Calculated properties

Crystal & Theory & Remark & Arrhenius activation energy for diffusion along [1-10], including any point-defect formation term [eV] & Arrhenius activation energy for diffusion along [22-1], including any point-defect formation term [eV] & Minimum activation energy over directions, referenced to bulk diffusion [eV] & E_a,gb(min) − E_a,bulk + ΔE_seg [eV] \\
\hline
tungsten diffusion along the Σ9 (114)[1-10] symmetric tilt grain boundary in bcc Mo & DFT-PBEsol & the same calculation in r2SCAN missed its lab check & 2.58 & 2.66 & -1.89 & -1.90 \\